First-principles data

hexagonal intermetallic WCo5(10-10) (P-62m, #189), 11.3 Å thick layer
functional: HSE
calculated bandgap energy: 0.0 eV

TaNbCrFe (P4mm), (110) surface, 8.6 Å film
functional: HSE
calculated bandgap energy: 0.0 eV

monoclinic Sc4OsCl4 (scandium osmium chloride) (C2/c, #15), (110) surface plane, 15.9 Å thick layer
functional: HSE
calculated bandgap energy: 1.5 eV

Ga4Te2SeS (Pm)
functional: HSE06+D3
calculated bandgap energy: 1.2 eV

tetragonal BeP2 (beryllium phosphide) (P4_12_12, #92), (001) surface plane, 17.0 Å thick layer
functional: HSE
calculated bandgap energy: 2.1 eV

tetragonal intermetallic Ga2SnBi2(101) (I4/mmm, #139), 11.2 Å thick layer
functional: HSE
calculated bandgap energy: 0.0 eV

Zr8NO2, (10-10) film, about 12 Å thick (on the ordered crystal's own axes)
functional: HSEsol
calculated bandgap energy: 0.0 eV

tetragonal BaHo2PdO5 (barium holmium palladium oxide) (P4/mbm, #127)
functional: HSE
calculated bandgap energy: 4.0 eV

4Hb-TaS2 (P6_3/mmc, #194), 2D sheet, number of layers: 3
functional: DFT-LDA
calculated bandgap energy: 0.0 eV

trigonal MgCd2Se3 (magnesium cadmium selenide) (P-3m1, #164), (10-10) surface plane, 3.4 Å thick layer
functional: HSEsol
calculated bandgap energy: 1.5 eV

tetragonal PbB2Se4(100) (I422, #97), 3.7 Å thick layer
functional: HSE
calculated bandgap energy: 1.4 eV

MAX-phase Ti2GaC(11-20), 7.6 Å thick layer
functional: MGGAC
calculated bandgap energy: 0.0 eV

La2TaN3O (Immm)
functional: HSE
calculated bandgap energy: 1.3 eV

K4PdAs2 (R-3m), (0001) surface, 9.2 Å film
functional: r²SCAN
calculated bandgap energy: 0.0 eV

monoclinic intermetallic Au4Cu2Zn3 (C2/m, #12)
functional: HISS
calculated bandgap energy: 0.0 eV

orthorhombic intermetallic Rh21NiPt2 (Immm, #71)
functional: GGA-PBEsol
calculated bandgap energy: 0.0 eV

SrCuO2, (100) film, about 9 Å thick, with Ni for the outermost Cu
functional: HSE
calculated bandgap energy: 0.0 eV

tetragonal ZrTiNbSb (zirconium titanium niobium antimonide) (I4/mmm, #139)
functional: r²SCAN
calculated bandgap energy: 0.0 eV

RuNi2Cu2Al5, (110) film, about 8 Å thick (on the ordered crystal's own axes), with In for the outermost Al
functional: HSE
calculated bandgap energy: 0.0 eV

tetragonal intermetallic Mo2RuCu(110) (P4mm, #99), 4.5 Å thick layer
functional: HISS
calculated bandgap energy: 0.0 eV

ScAgSe2 (P212121), (100) surface, 9.9 Å film
functional: HISS+SOC
calculated bandgap energy: 2.2 eV

hexagonal intermetallic Zr2PtPdGa2 (P-6m2, #187)
functional: optPBE-vdW
calculated bandgap energy: 0.0 eV

monoclinic intermetallic RhPt8Al2(100) (C2/m, #12), 13.3 Å thick layer
functional: HSE12s
calculated bandgap energy: 0.0 eV

intermetallic MgTiAu4, (010) thin film, thickness ≈ 9 Å, indexed as {001} in the underlying tetragonal cell
functional: r²SCAN
calculated bandgap energy: 0.0 eV